Calculated properties

tetragonal GeSi$_{2}$ (No. 119), +0.5% biaxial strain in the (001) plane by HSE06 -> computed smallest direct gap 1.103 eV
monoclinic PtNi$_{3}$Al$_{4}$ (No. 6), +2% uniaxial strain along [010] by SevenNet-0 (machine-learned potential) -> strain energy per atom 1.949 meV/atom, σ (uniaxial, tension positive) 2.491 GPa
Sc2Te3, sheet, +2% uniaxial strain along a shortest lattice vector by PBE -> hole effective mass (harmonic mean over directions) 0.175 m₀, strain energy per atom 2.141 meV/atom, 2D uniaxial stress σ (positive in tension) 1.176 N/m
hcp Sc by PBE -> electronic density of states near the Fermi level (within about 0.2 eV) 2.035 states/eV per atom, mean Fermi speed 2.241 10⁵ m/s
trigonal Mg$_{2}$ZnO$_{3}$ (No. 164), +1.2% biaxial strain in the (0001) plane by PBE -> hole effective mass (harmonic mean over directions) 1.099 m₀, strain energy per atom 3.227 meV/atom, mean in-plane stress σ$_{∥}$ (positive = tensile) 4.115 GPa
tetragonal Mg$_{2}$SSe (No. 115), -0.8% uniaxial strain along [001] by PBEsol -> strain energy per atom 0.120 meV/atom, σ (uniaxial, tension positive) -0.190 GPa
trigonal MgCd$_{2}$ZnO$_{4}$ (No. 156), -1.5% biaxial strain in the (11-20) plane, other dimensions held by HSE06@PBE -> computed smallest direct gap 1.794 eV
AgBP2S6, sheet, -0.75% biaxial strain in its plane by PBEsol -> computed smallest direct gap 1.210 eV
monoclinic BiSbTe$_{3}$ (No. 10) by PBE+D3(BJ) -> V/N 32.9 A^3/atom
tetragonal Sb$_{2}$O$_{5}$ (No. 139), on the lattice of Ta2O5 by PBE -> electronic density of states near the Fermi level (within about 0.2 eV) 0.191 states/eV per atom
orthorhombic Sn$_{2}$GeSiO$_{8}$ (No. 44) by PBE -> effective mass of electrons 0.22 m₀
orthorhombic NbW$_{3}$Se$_{8}$ (No. 25) by optB88-vdW -> V/N 21.8 A^3/atom
wurtzite SnC, -0.75% biaxial strain in the (0001) plane by PBE (remark: doubtful) -> static dielectric constant 13.9
orthorhombic GeSi$_{3}$O$_{8}$ (No. 65), -1.6% biaxial strain in the (001) plane by PBEsol -> lattice parameter along the a axis 5.890 Å, b-axis length 5.937 Å, c-axis length 5.525 Å, D$_{calc}$ 4.897 g/cc, average nearest-neighbor distance ⟨d$_{NN}$⟩ 1.782 Å, shortest center-to-vertex distance in the Si coordination polyhedron 1.766 Å
monoclinic Hf$_{2}$TiVO$_{8}$ (No. 8), -1.5% uniaxial strain along [001] by r²SCAN -> d$_{max}$ from O to its first coordination shell 2.512 Å, strain averaged over the two transverse directions 0.482 %
monoclinic TaPtAs$_{2}$Br$_{2}$ (No. 6), +0.5% uniaxial strain along [010] by PBE+D3(BJ) -> V/N 22.4 A^3/atom
LuIn3O6 (Cm), on the lattice of GaIn3O6 by PBE -> average nearest-neighbor distance ⟨d$_{NN}$⟩ 2.103 Å, mean distance between the lutetium site and the 4 closest atoms 2.165 Å
tetragonal Sr$_{2}$ZnN$_{2}$ (No. 139), +1% biaxial strain in the (100) plane by LDA -> computed bandgap energy 0.64 eV
NaCl-type HfC, +3% biaxial strain in the (110) plane, other dimensions held by MACE-MPA-0 (machine-learned potential) (remark: without LO-TO splitting) -> maximum zone-center phonon frequency (no LO-TO splitting) 330 cm⁻¹
CrGeTe2 (Pnnm) by PBE -> V/N 25.5 A^3/atom
monoclinic Ge$_{4}$S$_{3}$Se$_{5}$ (No. 5), +2% biaxial strain in the (001) plane by PBE -> d$_{max}$ from Ge to its first coordination shell 2.405 Å, out-of-plane strain normal to (001) -0.482 %
tetragonal PbTiO$_{3}$ (No. 99) by vdW-DF-C09 -> lowest Γ-point phonon frequency excluding acoustic modes (imaginary reported as negative) 58.09 cm⁻¹
MgZnSi2N4 (P21), -4.5% uniaxial strain along [001] by PBE -> V/N 10.5 A^3/atom
monoclinic GeSiO$_{4}$ (No. 14), +2.25% uniaxial strain along [001] by PBE+D3 -> hole effective mass (harmonic mean over directions) 1.388 m₀